DFT results

N_O defect near the interface between amorphous SiO2 and the amorphous InGaZnO4 beneath it, 6.3 Å deep in a-InGaZnO4, measured from interface 2
functional: r2SCAN
remark: one site in one model; a metastable level in HSE06; the glass itself may hold the carrier; the same calculation in HSE06 missed its lab check
(+1/0) charge transition level above the a-InGaZnO4 VBM: 1.28 eV
(0/-1) charge transition level above the a-InGaZnO4 VBM: 1.29 eV

Zn_Al defect near the interface between amorphous Al2O3 and the amorphous InGaZnO4 beneath it, d = 0.0 Å from interface 1 into a-InGaZnO4, local coordination 5 × O
functional: HISS
remark: one site in one model; a metastable level in HSE06; the same calculation in HSE06 missed its lab check
(0/-1) charge transition level above the a-InGaZnO4 VBM: 1.73 eV